Computed values

compound; system; method; remark; Gibbs energy rise at 25 °C (between the two points that set ωB97M-V's barrier) [kJ/mol]
Si-Si scission by HF(aq) (Si model cluster: SiH2(OH)-SiH2OH); 3 additional explicit H₂O, etchant at 1 mol L⁻¹, associative reaction path; B3LYP-D4/C-PCM; this method missed its lab check; 62.7
the aqueous cleavage of the Si-O bond of Si(CH3)3-OSi(OH)3 (a cluster model of a silylated oxide or low-k film) by water (helped by ethylenediamine); 3 further explicit waters, etchant at 1 mol/L, associative path; B3LYP-D4/C-PCM; this method missed its lab check; 82.1
aqueous oxidation of the Ge-Si bond of GeH2(SiH3)-SiH3 (a cluster model of SiGe) by peracetic acid with HF; microsolvated by 3 additional waters, 1 M etchant with its components preassociated, oxidation in a single step; B3LYP-D4/C-PCM; "this method missed its lab check; ωB97M-V's barriers for Ge and SiGe are far above those from measured etch rates"; 100.6
Si–N bond cleavage by HF2⁻ at Si(OH)2-NH in the Si(OH)2NH(SiH2NH)2 ring (silicon nitride cluster model) in aqueous solution; 3 additional explicit H₂O, etchant at 1 mol L⁻¹, associative reaction path; B3LYP-D4/C-PCM; "this method missed its lab check; ωB97M-V's Si-N barriers are far below those from measured etch rates"; 67.7
attack of HCl on Sn(CH3)(OH)2-OSn(OH)2CH3 (a cluster representing a tin-oxo resist) that breaks the Sn–O bond in water; 3 additional explicit water molecules, 1 M preassociated etchant, incoming ligand binds to the metal first; B3LYP-D4/C-PCM; "this method missed its lab check; the metal has fewer neighbors than in many solids, so may react far more easily than its film; the metal may hold too few waters; ωB97M-V's barriers on metals are below measured ones; forms with a further bridge, which can be much lower, were left out"; 23.6
oxidation of the Ge–Ge bond in the germanium cluster model GeH(GeH3)2–GeH3 by HO2⁻ in aqueous solution; one-step oxidation pathway at c_etchant = 1 M, model with 3 additional explicit H₂O; B3LYP-D4/C-PCM; "this method missed its lab check; ωB97M-V's barriers for Ge and SiGe are far above those from measured etch rates"; 118.3
water attack facilitated by H2SO4(aq) on the SiN_x model cluster Si(NH2)3-NHSiH3 with rupture of the Si–N bond; associative mechanism, 3 additional explicit waters, preformed etchant complex at 1 mol/L; B3LYP-D4/C-PCM; "this method missed its lab check; probably overstates the barrier, as another protonated group would leave first; another path, with a much lower barrier, may be taken instead; ωB97M-V's Si-N barriers are far below those from measured etch rates"; 40.7
neutral Si–Ge bond hydrolysis in SiH2(GeH3)–GeH3 (SiGe cluster model) in water; neat H₂O, associative path, 3 added explicit H₂O; B3LYP-D4/C-PCM; "this method missed its lab check; ωB97M-V's barriers for Ge and SiGe are far above those from measured etch rates"; 128.4